We ran HSE06 with spin-orbit coupling on ordered CdSiAs0.5P1.5 (C2) and found that its difference between the direct and fundamental band gaps (HSE06+SOC) is 0.00 eV and its Eg(HSE06) − Eg(HSE06+SOC) is 0.01 eV.
We ran HSE06 with spin-orbit coupling on TlAuTe3 (C2/c) and found that its difference between the direct and fundamental band gaps (HSE06+SOC) is 0.32 eV and its Eg(HSE06) − Eg(HSE06+SOC) is 0.14 eV.
When In3AsP2 (Cc) is calculated with HSE06 with spin-orbit coupling, the difference between the direct and fundamental band gaps (HSE06+SOC) is 0.00 eV and the Eg(HSE06) − Eg(HSE06+SOC) is 0.06 eV.
When ordered ZnTe0.25Se0.75 (R3m) is calculated with HSE06 with spin-orbit coupling, the difference between the direct and fundamental band gaps (HSE06+SOC) is 0.00 eV and the Eg(HSE06) − Eg(HSE06+SOC) is 0.30 eV.
When Zn3InGaO6 (R3m) is calculated with HSE06 with spin-orbit coupling, the difference between the direct and fundamental band gaps (HSE06+SOC) is 0.00 eV and the Eg(HSE06) − Eg(HSE06+SOC) is 0.01 eV.
When BiInS2 (R-3m) is calculated with HSE06 with spin-orbit coupling, the difference between the direct and fundamental band gaps (HSE06+SOC) is 0.00 eV and the Eg(HSE06) − Eg(HSE06+SOC) is -0.07 eV.
We ran HSE06 with spin-orbit coupling on HfTeSe (P21/m) and found that its difference between the direct and fundamental band gaps (HSE06+SOC) is 0.27 eV and its Eg(HSE06) − Eg(HSE06+SOC) is 0.20 eV.
When zircon-type LuVO4 (I41/amd) is calculated with HSE06 with spin-orbit coupling, the difference between the direct and fundamental band gaps (HSE06+SOC) is 0.00 eV and the Eg(HSE06) − Eg(HSE06+SOC) is 0.00 eV.
When orthorhombic GeS (Pnma) is calculated with HSE06 with spin-orbit coupling, the difference between the direct and fundamental band gaps (HSE06+SOC) is 0.01 eV and the Eg(HSE06) − Eg(HSE06+SOC) is 0.00 eV.
We ran HSE06 with spin-orbit coupling on BaCaSi (Pnma) and found that its difference between the direct and fundamental band gaps (HSE06+SOC) is 0.00 eV and its Eg(HSE06) − Eg(HSE06+SOC) is 0.00 eV.